monoclinic HfZrSe6 [Pm] was studied in r2SCAN+rVV10, where its 44 component of the elastic stiffness tensor in Voigt notation equals 18.6 GPa, its 55 component of the elastic stiffness tensor in Voigt notation equals 9.2 GPa, its 66 component of the elastic stiffness tensor in Voigt notation equals 28.3 GPa, its 15 component of the elastic stiffness tensor in Voigt notation equals -0.4 GPa, its 25 component of the elastic stiffness tensor in Voigt notation equals 0.2 GPa and its 35 component of the elastic stiffness tensor in Voigt notation equals 1.0 GPa.
orthorhombic Ti5VCo6 [Immm] was studied in r2SCAN meta-GGA, where its 11 component of the elastic stiffness tensor in Voigt notation equals 287 GPa, its 12 component of the elastic stiffness tensor in Voigt notation equals 112 GPa, its 13 component of the elastic stiffness tensor in Voigt notation equals 103 GPa, its 22 component of the elastic stiffness tensor in Voigt notation equals 277 GPa, its 23 component of the elastic stiffness tensor in Voigt notation equals 116 GPa and its 33 component of the elastic stiffness tensor in Voigt notation equals 282 GPa.
TiPd5Ge [P4/mmm] was studied in r2SCAN meta-GGA, where its 11 component of the elastic stiffness tensor in Voigt notation equals 253 GPa, its 12 component of the elastic stiffness tensor in Voigt notation equals 147 GPa, its 13 component of the elastic stiffness tensor in Voigt notation equals 139 GPa, its 33 component of the elastic stiffness tensor in Voigt notation equals 248 GPa, its 44 component of the elastic stiffness tensor in Voigt notation equals 83.5 GPa and its 66 component of the elastic stiffness tensor in Voigt notation equals 94.4 GPa.
Si7C [P-43m] was studied in r2SCAN meta-GGA, where its 11 component of the elastic stiffness tensor in Voigt notation equals 197 GPa, its 12 component of the elastic stiffness tensor in Voigt notation equals 70.5 GPa and its 44 component of the elastic stiffness tensor in Voigt notation equals 97.5 GPa.
trigonal CuAg4Ga7 [P-3m1] was studied in r2SCAN meta-GGA (remark: elastically unstable), where its 11 component of the elastic stiffness tensor in Voigt notation equals 81.6 GPa, its 12 component of the elastic stiffness tensor in Voigt notation equals 97.6 GPa, its 13 component of the elastic stiffness tensor in Voigt notation equals 65.2 GPa, its 33 component of the elastic stiffness tensor in Voigt notation equals 159 GPa, its 44 component of the elastic stiffness tensor in Voigt notation equals 24.8 GPa and its 14 component of the elastic stiffness tensor in Voigt notation equals -9.5 GPa.
monoclinic Ba2GeS5 [Cm] was studied in r2SCAN+rVV10, where its 46 component of the elastic stiffness tensor in Voigt notation equals 2.2 GPa.
Within r2SCAN meta-GGA, Hf2FeAg [P4/mmm] is found to have a 11 component of the elastic stiffness tensor in Voigt notation of 194 GPa, a 12 component of the elastic stiffness tensor in Voigt notation of 73.6 GPa, a 13 component of the elastic stiffness tensor in Voigt notation of 111 GPa, a 33 component of the elastic stiffness tensor in Voigt notation of 167 GPa, a 44 component of the elastic stiffness tensor in Voigt notation of 51.0 GPa and a 66 component of the elastic stiffness tensor in Voigt notation of 31.5 GPa.
Within r2SCAN meta-GGA, NiGe2 [Pnnm] is found to have a 11 component of the elastic stiffness tensor in Voigt notation of 256 GPa, a 12 component of the elastic stiffness tensor in Voigt notation of 92.3 GPa, a 13 component of the elastic stiffness tensor in Voigt notation of 71.1 GPa, a 22 component of the elastic stiffness tensor in Voigt notation of 197 GPa, a 23 component of the elastic stiffness tensor in Voigt notation of 82.9 GPa and a 33 component of the elastic stiffness tensor in Voigt notation of 152 GPa.
Within r2SCAN meta-GGA, orthorhombic TlAgS [Pnma] is found to have a 44 component of the elastic stiffness tensor in Voigt notation of 13.8 GPa, a 55 component of the elastic stiffness tensor in Voigt notation of 14.4 GPa and a 66 component of the elastic stiffness tensor in Voigt notation of 11.4 GPa.
triclinic C9H14CdN3NaO10 [P-1] was studied in r2SCAN+rVV10, where its 11 component of the elastic stiffness tensor in Voigt notation equals 27.7 GPa, its 12 component of the elastic stiffness tensor in Voigt notation equals 22.3 GPa, its 13 component of the elastic stiffness tensor in Voigt notation equals 19.7 GPa, its 22 component of the elastic stiffness tensor in Voigt notation equals 52.6 GPa, its 23 component of the elastic stiffness tensor in Voigt notation equals 39.4 GPa and its 33 component of the elastic stiffness tensor in Voigt notation equals 71.2 GPa.
Within r2SCAN meta-GGA, tetragonal Y5Au4Zn [P4/mmm] is found to have a 11 component of the elastic stiffness tensor in Voigt notation of 131 GPa, a 12 component of the elastic stiffness tensor in Voigt notation of 67.5 GPa, a 13 component of the elastic stiffness tensor in Voigt notation of 65.7 GPa, a 33 component of the elastic stiffness tensor in Voigt notation of 127 GPa, a 44 component of the elastic stiffness tensor in Voigt notation of 37.8 GPa and a 66 component of the elastic stiffness tensor in Voigt notation of 39.9 GPa.
Within r2SCAN meta-GGA, tetragonal Sb2O(SO4)2 [P41212] is found to have a 11 component of the elastic stiffness tensor in Voigt notation of 64.4 GPa, a 12 component of the elastic stiffness tensor in Voigt notation of 14.0 GPa, a 13 component of the elastic stiffness tensor in Voigt notation of 5.6 GPa, a 33 component of the elastic stiffness tensor in Voigt notation of 22.6 GPa, a 44 component of the elastic stiffness tensor in Voigt notation of 15.4 GPa and a 66 component of the elastic stiffness tensor in Voigt notation of 14.8 GPa.
Within r2SCAN meta-GGA, orthorhombic CaSc5Pt6 [Cmmm] is found to have a 11 component of the elastic stiffness tensor in Voigt notation of 202 GPa, a 12 component of the elastic stiffness tensor in Voigt notation of 93.0 GPa, a 13 component of the elastic stiffness tensor in Voigt notation of 111 GPa, a 22 component of the elastic stiffness tensor in Voigt notation of 184 GPa, a 23 component of the elastic stiffness tensor in Voigt notation of 107 GPa and a 33 component of the elastic stiffness tensor in Voigt notation of 173 GPa.
Within r2SCAN+U, orthorhombic ZnMnGeO4 [Pnma] is found to have a 11 component of the elastic stiffness tensor in Voigt notation of 163 GPa, a 12 component of the elastic stiffness tensor in Voigt notation of 91.0 GPa, a 13 component of the elastic stiffness tensor in Voigt notation of 85.7 GPa, a 22 component of the elastic stiffness tensor in Voigt notation of 201 GPa, a 23 component of the elastic stiffness tensor in Voigt notation of 94.7 GPa and a 33 component of the elastic stiffness tensor in Voigt notation of 271 GPa.
Within r2SCAN meta-GGA, monoclinic Ca3NiPd [P21/m] is found to have a 46 component of the elastic stiffness tensor in Voigt notation of 0.3 GPa.
rhombohedral Mg2CoCr3S8 [R-3m] was studied in r2SCAN meta-GGA, where its 11 component of the elastic stiffness tensor in Voigt notation equals 149 GPa, its 12 component of the elastic stiffness tensor in Voigt notation equals 68.3 GPa, its 13 component of the elastic stiffness tensor in Voigt notation equals 56.6 GPa, its 33 component of the elastic stiffness tensor in Voigt notation equals 160 GPa, its 44 component of the elastic stiffness tensor in Voigt notation equals 32.7 GPa and its 14 component of the elastic stiffness tensor in Voigt notation equals 12.2 GPa.